1. Mg-ZIF (2-CH₃, 4-Br, 5-Br): PBE-D4 stiffness under even strain 8.46 GPa, static permittivity 2.45, largest sphere that fits 9.60 Å